Calculated properties

We ran PW91 on GeO6Si2 (C222, #21) and found that its electron band mass is 0.54 m_e. We ran rVV10 on WMo3Te8 (Imm2) (+0.75% uniaxial strain along [001]) (remark: doubtful) and found that its electron band mass is 0.56 m_e. When CsCu2Br3 (Cmcm) (-1% uniaxial strain along [010]) is calculated with r2SCAN meta-GGA, the electron band mass is 0.35 m_e. We ran DFT (PBE) on NiBrI (R3m) and found that its electron band mass is 1.88 m_e.